Q: What does DFT-PBEsol give for potassium hexahydridosilicate (K2SiH6) (No. 225)?
A: The arithmetic mean of the Voigt and Reuss shear moduli is 12.85 GPa, the VRH Young's modulus is 32.14 GPa, the elastic tensor component C11 is 37.22 GPa, the elastic tensor component C12 is 13.67 GPa and the elastic tensor component C44 is 13.61 GPa.

Task: estimate the BEEF-vdW result for In7PAs4Sb2 (No. 160).
Answer: arithmetic mean of the Voigt and Reuss shear moduli 21.75 GPa, VRH Young's modulus 55.69 GPa, elastic tensor component C11 74.44 GPa, elastic tensor component C12 28.03 GPa, elastic tensor component C13 23.09 GPa and elastic tensor component C33 82.47 GPa

Q: What does PET-OMat-S (machine-learned potential) give for CrFe3 (No. 187)?
A: The arithmetic mean of the Voigt and Reuss shear moduli is 95.08 GPa, the VRH Young's modulus is 242.9 GPa, the total-energy difference E − E_R-3m is 65.22 meV per atom, the Poisson's ratio ν_H in the Hill approximation is 0.277, the polycrystalline P-wave velocity is 5.987 km s⁻¹ and the transverse elastic wave velocity in the polycrystal is 3.323 km s⁻¹.

Task: estimate the PET-MAD-S 1.6 (machine-learned potential) result for BaSrIn2Sb2 (No. 164).
Answer: arithmetic mean of the Voigt and Reuss shear moduli 16.65 GPa, VRH Young's modulus 43.44 GPa, elastic tensor component C11 66.23 GPa, elastic tensor component C12 23.85 GPa, elastic tensor component C13 28.33 GPa and elastic tensor component C33 44.14 GPa

Q: What does PET-OMat-S (machine-learned potential) give for GeSi6C7 (Imm2)?
A: The arithmetic mean of the Voigt and Reuss shear moduli is 176.5 GPa, the VRH Young's modulus is 409.5 GPa, the Poisson's ratio ν_H in the Hill approximation is 0.160, the Vickers hardness H_V from an empirical formula is 26.65 GPa, the polycrystalline P-wave velocity is 11.00 km s⁻¹ and the transverse elastic wave velocity in the polycrystal is 6.999 km s⁻¹.

Q: What does PET-MAD-S 1.6 (machine-learned potential) give for CuInSeS (No. 81)?
A: The arithmetic mean of the Voigt and Reuss shear moduli is 22.15 GPa, the VRH Young's modulus is 59.49 GPa, the elastic tensor component C11 is 78.66 GPa, the elastic tensor component C12 is 54.34 GPa, the elastic tensor component C13 is 55.48 GPa and the elastic tensor component C33 is 80.46 GPa.

Q: What does PET-MAD-S 1.6 (machine-learned potential) give for ordered Zn0.5Cd0.5Sb4 (No. 2)?
A: The arithmetic mean of the Voigt and Reuss shear moduli is 11.65 GPa, the VRH Young's modulus is 30.78 GPa, the Poisson's ratio ν_H in the Hill approximation is 0.321, the polycrystalline P-wave velocity is 2.693 km s⁻¹, the transverse elastic wave velocity in the polycrystal is 1.383 km s⁻¹ and the Debye temperature derived from elastic moduli is 146.2 K.

Q: What does SevenNet-l3i5+D3(BJ) (machine-learned potential) give for C5H8BrIN2OSe (No. 2)?
A: The arithmetic mean of the Voigt and Reuss shear moduli is 5.01 GPa, the VRH Young's modulus is 13.37 GPa and the Poisson's ratio ν_H in the Hill approximation is 0.335.

Task: estimate the PET-OMat-S (machine-learned potential) result for AgAl3As2Se2 (No. 115).
Answer: arithmetic mean of the Voigt and Reuss shear moduli 26.99 GPa, VRH Young's modulus 70.00 GPa, elastic tensor component C11 103.6 GPa, elastic tensor component C12 23.53 GPa, elastic tensor component C13 44.53 GPa and elastic tensor component C33 84.54 GPa

Q: What does MACE-MPA-0 (machine-learned potential) give for Hg3STe2 (No. 5) (C2 ordering, 48% unlike pairs)?
A: The arithmetic mean of the Voigt and Reuss shear moduli is 8.63 GPa, the VRH Young's modulus is 21.58 GPa, the largest normal-mode wavenumber at the simulation cell's Brillouin-zone center is 307.9 cm^-1, the Poisson's ratio ν_H in the Hill approximation is 0.250, the polycrystalline P-wave velocity is 1.840 km s⁻¹ and the transverse elastic wave velocity in the polycrystal is 1.062 km s⁻¹.

Task: estimate the MACE-MPA-0 (machine-learned potential) result for YCrRh6 (No. 123).
Answer: arithmetic mean of the Voigt and Reuss shear moduli 88.90 GPa, VRH Young's modulus 231.0 GPa, elastic tensor component C11 284.5 GPa, elastic tensor component C12 150.5 GPa, elastic tensor component C13 144.0 GPa and elastic tensor component C33 280.3 GPa

Task: estimate the DFT-PBEsol result for CoAs2O6 (No. 162).
Answer: arithmetic mean of the Voigt and Reuss shear moduli 77.83 GPa, VRH Young's modulus 202.6 GPa, elastic tensor component C11 360.3 GPa, elastic tensor component C12 172.8 GPa, elastic tensor component C13 83.89 GPa and elastic tensor component C33 215.9 GPa